compound, system, method, remark, free-carrier-to-dopant ratio n_free/N_dop (carriers in host bands)
"Ti-doped β-Ga2O3 (C2/m, 4.17% of Ga sites substituted, 1.6×10²¹ cm⁻³)", "periodic array of neutral dopants, site beside 6 O, at the undoped r2SCAN lattice, site symmetry m, no spin-orbit coupling", TASK on r2SCAN geometries, not checked against measurements; one dopant per cell can't show mixed charge states, 0.00
InGaZnO4 (R3m) with Sb on 4% of the Ga sites (4.9×10²⁰ cm⁻³), "crystal with Ga and Zn in separate layers, periodic array of neutral dopants, at the undoped r2SCAN lattice, no spin-orbit coupling", LAK on r2SCAN geometries, not checked against measurements; one dopant per cell can't show mixed charge states, 0.00